Calculated properties

compound, system, method, remark, result
gaseous LiCl, name: lithium chloride, binary-encounter-Bethe (BEB) theory on G0W0 levels//ωB97X-D3(BJ), not checked against measurements, electron collisional ionisation rate coefficient in a Maxwellian plasma with kT_e = 2 eV 3.8e-16 m³/s; electron collisional ionisation rate coefficient in a Maxwellian plasma with kT_e = 3 eV 2.7e-15 m³/s; electron collisional ionisation rate coefficient in a Maxwellian plasma with kT_e = 5 eV 1.5e-14 m³/s; electron collisional ionisation rate coefficient in a Maxwellian plasma with kT_e = 10 eV 6e-14 m³/s
"amorphous multicomponent oxide with In, Ga and Zn cations in a mole ratio of 3:2:1", "O atom (bonded to 2 In and 1 Ga; 3.51 Å from the defect) at an O vacancy (charge +2; the missing O was bonded to 2 In, 1 Ga and 1 Zn; nearest metals In at 2.3 Å, In at 2.3 Å, Ga at 2.3 Å, Zn at 2.4 Å and Ga at 3.6 Å)", LAK on r2SCAN geometries, such values missed their lab check; a learned potential made the glass; includes a lasting rearrangement of the glass, electric quadrupole coupling constant C_Q of the O-17 nucleus 4.42 MHz
the gas-phase ligand exchange TiCpCl3 + SiH3N(CH3)2 → Ti(N(CH3)2)CpCl2 + SiH3Cl, -, transition-state theory with Eckart tunneling on ωB97M-V//ωB97X-D3(BJ), not checked against measurements, log10 of the bimolecular rate constant in cm³/(molecule·s) at 100 °C (high-pressure limit) -25.7; log10 of the bimolecular rate constant in cm³/(molecule·s) at 200 °C (high-pressure limit) -23.9; log10 of the bimolecular rate constant in cm³/(molecule·s) at 300 °C (high-pressure limit) -22.7; log10 of the bimolecular rate constant in cm³/(molecule·s) at 400 °C (high-pressure limit) -21.8
GaF3(01-12) at its fivefold site, "reaction Ga(NMe3)* + 3 F* → Ga vacancy + GaF3(NMe3)(g) at a top Ga atom (originally bonded to 5 F), 2.01 nm² cell", r2SCAN+rVV10, not checked against measurements, E_des of the etch product 4.83 eV